With r²SCAN+rVV10, we obtain for trigonal CsNb2Sb2 (P-3m1) a net spin moment of 0.00 μ_B/atom.

With r²SCAN, we obtain for orthorhombic Ag5Ga6O12 (Pmmn) a net spin moment of 0.00 μ_B/atom.